Calculated properties

Ta<sub>3</sub>WCo<sub>2</sub> in #42 by r2SCAN meta-GGA -> longest W–X distance (X = first-shell neighbor) 3.226 Å
WAs2 in C2/m, +1% uniaxial strain along [010] by r2SCAN meta-GGA -> longest W–X distance (X = first-shell neighbor) 3.382 Å, mean transverse normal strain -0.219 %
Cu6SnWSe4S4 in Imm2, +2.4% biaxial strain in the (010) plane by HSE06 hybrid DFT -> longest W–X distance (X = first-shell neighbor) 2.876 Å, relative change in the (010) interplanar spacing -1.939 %
NbW<sub>2</sub>Mo<sub>9</sub> in #71 by r2SCAN meta-GGA -> longest W–X distance (X = first-shell neighbor) 2.752 Å
ordered TiW<sub>0.5</sub>Mo<sub>0.5</sub>SSe<sub>3</sub> in #25, +2% biaxial strain in the (010) plane by r2SCAN+D3(BJ) -> longest W–X distance (X = first-shell neighbor) 2.546 Å, relative change in the (010) interplanar spacing -1.359 %
TiWPtAl3 in Amm2, -1% uniaxial strain along [010] by r2SCAN meta-GGA -> longest W–X distance (X = first-shell neighbor) 3.015 Å, mean transverse normal strain 0.392 %
TaW<sub>3</sub>Mo<sub>4</sub> in #47, +1.5% biaxial strain in the (100) plane by r2SCAN meta-GGA -> longest W–X distance (X = first-shell neighbor) 2.777 Å, relative change in the (100) interplanar spacing -0.961 %
WAlO<sub>4</sub> in #12, +0.5% biaxial strain in the (010) plane by HSE06 hybrid DFT -> longest W–X distance (X = first-shell neighbor) 2.020 Å, relative change in the (010) interplanar spacing -0.288 %
Nb<sub>3</sub>W<sub>2</sub>Mo in #10, +1.5% uniaxial strain along [001] by r2SCAN meta-GGA -> longest W–X distance (X = first-shell neighbor) 3.299 Å, mean transverse normal strain -0.529 %
ordered WSe<sub>0.5</sub>STe<sub>0.5</sub> in #8, -0.5% uniaxial strain along [001] by r2SCAN+rVV10 -> longest W–X distance (X = first-shell neighbor) 2.713 Å, mean transverse normal strain 0.071 %
WAl<sub>2</sub> in #63, at 3 GPa by r2SCAN meta-GGA -> longest W–X distance (X = first-shell neighbor) 3.098 Å, volume change -1.697 %
ordered Ti<sub>2</sub>Mo<sub>0.5</sub>W<sub>0.5</sub>Al<sub>3</sub> in #12, -0.8% uniaxial strain along [010] by r2SCAN meta-GGA -> longest W–X distance (X = first-shell neighbor) 2.903 Å, mean transverse normal strain 0.295 %